DFT results

Task: estimate the r2SCAN meta-GGA result for Y2Pt2Al [C2/c] (remark: metallic, and in good metals electrons carry most of the heat).
Answer: bulk modulus divided by modulus of rigidity 2.79, v_l 4.23 km s⁻¹, transverse acoustic velocity 2.08 km s⁻¹, average elastic wave velocity v_m 2.34 km s⁻¹, Debye temperature 254 K and minimum lattice thermal conductivity κ_min 0.62 W/m·K

Task: estimate the r2SCAN meta-GGA result for Pd3Au4Bi [I4/mmm].
Answer: elastic stiffness constant C11 159 GPa, elastic stiffness constant C12 124 GPa, elastic stiffness constant C13 130 GPa, elastic stiffness constant C33 153 GPa, elastic stiffness constant C44 29.2 GPa and elastic stiffness constant C66 22.7 GPa

Task: estimate the r2SCAN meta-GGA result for HfPd4Au5 [P-1].
Answer: average QTAIM atomic volume of Hf 12.3 Å^3, average QTAIM atomic volume of Pd 16.0 Å^3 and average QTAIM atomic volume of Au 18.0 Å^3

Task: estimate the r2SCAN meta-GGA result for ScTiPdPt [F-43m].
Answer: R(450 nm) 24 %, R(550 nm) 44 %, R(633 nm) 61 % and R(650 nm) 63 %